1. WC-type MoN in P-6m2: PBEsol second-order elastic constant C$_{13}$ 240.6 GPa, second-order elastic constant C$_{33}$ 782.0 GPa, second-order elastic constant C$_{44}$ 133.6 GPa, Voigt-Reuss-Hill Poisson ratio ν$_{VRH}$ 0.289, polycrystalline longitudinal elastic wave velocity v$_l$ 8.252 km/s, polycrystalline shear wave velocity 4.497 km/s
2. CaMgTe$_2$ in #166: r2SCAN second-order elastic constant C$_{13}$ 27.60 GPa, second-order elastic constant C$_{33}$ 81.09 GPa, second-order elastic constant C$_{44}$ 28.94 GPa, Voigt-Reuss-Hill Poisson ratio ν$_{VRH}$ 0.248, polycrystalline longitudinal elastic wave velocity v$_l$ 4.236 km/s, polycrystalline shear wave velocity 2.451 km/s
3. CuAl2AsSe2 in I-4m2: LDA second-order elastic constant C$_{13}$ 63.77 GPa, second-order elastic constant C$_{33}$ 104.1 GPa, second-order elastic constant C$_{44}$ 40.11 GPa, Voigt-Reuss-Hill Poisson ratio ν$_{VRH}$ 0.322, polycrystalline longitudinal elastic wave velocity v$_l$ 5.168 km/s, polycrystalline shear wave velocity 2.648 km/s
4. FeHf$_2$Mn$_3$ in #166: PBEsol second-order elastic constant C$_{13}$ 152.7 GPa, second-order elastic constant C$_{33}$ 345.5 GPa, second-order elastic constant C$_{44}$ 85.22 GPa, maximum atom-resolved spin moment 1.505 μ_B, Voigt-Reuss-Hill Poisson ratio ν$_{VRH}$ 0.338, polycrystalline longitudinal elastic wave velocity v$_l$ 5.117 km/s
5. Co$_4$Pd$_5$ in #139: PBEsol second-order elastic constant C$_{13}$ 186.4 GPa, second-order elastic constant C$_{33}$ 275.1 GPa, second-order elastic constant C$_{44}$ 134.0 GPa, maximum atom-resolved spin moment 1.952 μ_B, Voigt-Reuss-Hill Poisson ratio ν$_{VRH}$ 0.315, polycrystalline longitudinal elastic wave velocity v$_l$ 5.412 km/s
6. Hf$_2$LiTi in #123: HISS second-order elastic constant C$_{13}$ 43.55 GPa, second-order elastic constant C$_{33}$ 69.24 GPa, second-order elastic constant C$_{44}$ 48.70 GPa, Voigt-Reuss-Hill Poisson ratio ν$_{VRH}$ 0.206, polycrystalline longitudinal elastic wave velocity v$_l$ 3.848 km/s, polycrystalline shear wave velocity 2.341 km/s
7. GeSe$_5$Zn$_4$ in #79: PBEsol second-order elastic constant C$_{13}$ 35.35 GPa, second-order elastic constant C$_{33}$ 80.52 GPa, second-order elastic constant C$_{44}$ 21.77 GPa, Voigt-Reuss-Hill Poisson ratio ν$_{VRH}$ 0.290, polycrystalline longitudinal elastic wave velocity v$_l$ 4.191 km/s, polycrystalline shear wave velocity 2.279 km/s
8. Cu$_2$Ta in #191: HSE06 second-order elastic constant C$_{13}$ 86.32 GPa, second-order elastic constant C$_{33}$ 420.6 GPa, second-order elastic constant C$_{44}$ 52.17 GPa, Voigt-Reuss-Hill Poisson ratio ν$_{VRH}$ 0.291, polycrystalline longitudinal elastic wave velocity v$_l$ 4.839 km/s, polycrystalline shear wave velocity 2.629 km/s
9. LiTe$_2$Y in #123: PBEsol second-order elastic constant C$_{13}$ 19.85 GPa, second-order elastic constant C$_{33}$ 136.5 GPa, second-order elastic constant C$_{44}$ 16.33 GPa, Voigt-Reuss-Hill Poisson ratio ν$_{VRH}$ 0.276, polycrystalline longitudinal elastic wave velocity v$_l$ 3.956 km/s, polycrystalline shear wave velocity 2.200 km/s
10. CaAu2In in P4/mmm: GAM second-order elastic constant C$_{13}$ 37.31 GPa, second-order elastic constant C$_{33}$ 63.82 GPa, second-order elastic constant C$_{44}$ 31.79 GPa, Voigt-Reuss-Hill Poisson ratio ν$_{VRH}$ 0.277, polycrystalline longitudinal elastic wave velocity v$_l$ 2.814 km/s, polycrystalline shear wave velocity 1.564 km/s
11. Li3Lu2ScS6 in P-31m: PBEsol second-order elastic constant C$_{13}$ 11.76 GPa, second-order elastic constant C$_{33}$ 101.4 GPa, second-order elastic constant C$_{44}$ 21.87 GPa, Voigt-Reuss-Hill Poisson ratio ν$_{VRH}$ 0.229, polycrystalline longitudinal elastic wave velocity v$_l$ 4.660 km/s, polycrystalline shear wave velocity 2.764 km/s
12. HgMgSe$_4$Zn$_2$ in #115: PBEsol second-order elastic constant C$_{13}$ 48.55 GPa, second-order elastic constant C$_{33}$ 74.19 GPa, second-order elastic constant C$_{44}$ 27.59 GPa, Voigt-Reuss-Hill Poisson ratio ν$_{VRH}$ 0.342, polycrystalline longitudinal elastic wave velocity v$_l$ 3.848 km/s, polycrystalline shear wave velocity 1.888 km/s
13. Na$_3$O$_4$Re in #121: LDA second-order elastic constant C$_{13}$ 33.79 GPa, second-order elastic constant C$_{33}$ 47.12 GPa, second-order elastic constant C$_{44}$ 17.06 GPa, Voigt-Reuss-Hill Poisson ratio ν$_{VRH}$ 0.312, polycrystalline longitudinal elastic wave velocity v$_l$ 4.083 km/s, polycrystalline shear wave velocity 2.133 km/s
14. NbNi$_2$ in #191: PBEsol second-order elastic constant C$_{13}$ 136.1 GPa, second-order elastic constant C$_{33}$ 349.2 GPa, second-order elastic constant C$_{44}$ 26.09 GPa, Voigt-Reuss-Hill Poisson ratio ν$_{VRH}$ 0.403, polycrystalline longitudinal elastic wave velocity v$_l$ 5.522 km/s, polycrystalline shear wave velocity 2.229 km/s
15. Cs2CaMgBi2 in P-4m2: PBEsol second-order elastic constant C$_{13}$ 10.68 GPa, second-order elastic constant C$_{33}$ 25.18 GPa, second-order elastic constant C$_{44}$ 6.11 GPa, Voigt-Reuss-Hill Poisson ratio ν$_{VRH}$ 0.265, polycrystalline longitudinal elastic wave velocity v$_l$ 2.429 km/s, polycrystalline shear wave velocity 1.374 km/s
16. RbScTe2 in R-3m: PBEsol second-order elastic constant C$_{13}$ 20.66 GPa, second-order elastic constant C$_{33}$ 59.46 GPa, second-order elastic constant C$_{44}$ 21.75 GPa, Voigt-Reuss-Hill Poisson ratio ν$_{VRH}$ 0.254, polycrystalline longitudinal elastic wave velocity v$_l$ 3.456 km/s, polycrystalline shear wave velocity 1.985 km/s
17. RbBiIn2Cl6 in R3: PBEsol second-order elastic constant C$_{13}$ 11.94 GPa, second-order elastic constant C$_{33}$ 12.35 GPa, second-order elastic constant C$_{44}$ 4.67 GPa, Voigt-Reuss-Hill Poisson ratio ν$_{VRH}$ 0.424, polycrystalline longitudinal elastic wave velocity v$_l$ 2.195 km/s, polycrystalline shear wave velocity 0.798 km/s
18. Li2BaCaAs2 in P-3m1: PBEsol second-order elastic constant C$_{13}$ 25.11 GPa, second-order elastic constant C$_{33}$ 67.36 GPa, second-order elastic constant C$_{44}$ 35.17 GPa, Voigt-Reuss-Hill Poisson ratio ν$_{VRH}$ 0.197, polycrystalline longitudinal elastic wave velocity v$_l$ 4.610 km/s, polycrystalline shear wave velocity 2.833 km/s
19. S$_5$SeSn$_3$ in #157: rVV10 second-order elastic constant C$_{13}$ 17.31 GPa, second-order elastic constant C$_{33}$ 32.35 GPa, second-order elastic constant C$_{44}$ 9.90 GPa, Voigt-Reuss-Hill Poisson ratio ν$_{VRH}$ 0.266
20. Li3CuCl4 in R3m: LDA second-order elastic constant C$_{13}$ 30.11 GPa, second-order elastic constant C$_{33}$ 51.80 GPa, second-order elastic constant C$_{44}$ 5.42 GPa, Voigt-Reuss-Hill Poisson ratio ν$_{VRH}$ 0.415, polycrystalline longitudinal elastic wave velocity v$_l$ 4.420 km/s, polycrystalline shear wave velocity 1.687 km/s
21. Sr2AsBr in R-3m: PBEsol second-order elastic constant C$_{13}$ 18.73 GPa, second-order elastic constant C$_{33}$ 41.56 GPa, second-order elastic constant C$_{44}$ 18.47 GPa, Voigt-Reuss-Hill Poisson ratio ν$_{VRH}$ 0.245, polycrystalline longitudinal elastic wave velocity v$_l$ 3.593 km/s, polycrystalline shear wave velocity 2.088 km/s
22. YInW2O8 in P-3m1: PBEsol second-order elastic constant C$_{13}$ 18.53 GPa, second-order elastic constant C$_{33}$ 36.36 GPa, second-order elastic constant C$_{44}$ 8.37 GPa, Voigt-Reuss-Hill Poisson ratio ν$_{VRH}$ 0.335, polycrystalline longitudinal elastic wave velocity v$_l$ 3.123 km/s, polycrystalline shear wave velocity 1.557 km/s
23. CdHgTe$_6$Zn$_4$ in #156: PBEsol second-order elastic constant C$_{13}$ 28.03 GPa, second-order elastic constant C$_{33}$ 91.79 GPa, second-order elastic constant C$_{44}$ 15.63 GPa, Voigt-Reuss-Hill Poisson ratio ν$_{VRH}$ 0.319, polycrystalline longitudinal elastic wave velocity v$_l$ 3.404 km/s, polycrystalline shear wave velocity 1.755 km/s
24. MgY2Sc in P4/mmm: HSE06 second-order elastic constant C$_{13}$ 40.09 GPa, second-order elastic constant C$_{33}$ 51.62 GPa, second-order elastic constant C$_{44}$ 49.74 GPa, Voigt-Reuss-Hill Poisson ratio ν$_{VRH}$ 0.260, polycrystalline longitudinal elastic wave velocity v$_l$ 4.699 km/s, polycrystalline shear wave velocity 2.676 km/s